Simulation summary

With transition-state theory on rev-vdW-DF2//r2SCAN+rVV10, we obtain for the reaction Cl* + H* → HCl(g) (recombinative desorption) at the two atoms of one dimer (Ge-Cl and Ge-H) on Ge(001)-(2×1), bare except at the reaction site (cell cross-section 2.56 nm² parallel to the surface) (remark: r2SCAN+rVV10 missed its lab check on barriers; the products lie above the transition state) a log₁₀ of the first-order rate constant for barrier crossing at 300 °C, in s⁻¹ of 1.3, a log₁₀ of the first-order rate constant for barrier crossing at 400 °C, in s⁻¹ of 3.1 and a log₁₀ of the first-order rate constant for barrier crossing at 500 °C, in s⁻¹ of 4.4. Calculations on the reaction SiH4(g) → SiH3* + H* (dissociative adsorption) at the two atoms of one dimer (bare Si and bare Si) on clean Si(001)-2×1, strained by −1.5% in its plane (2.29 nm² cell) with transition-state theory on rev-vdW-DF2//r2SCAN+rVV10 (remark: r2SCAN+rVV10 missed its lab check on barriers) yield a log k (base 10, s⁻¹) referenced to the adsorbed state, T = 800 °C of 10.4.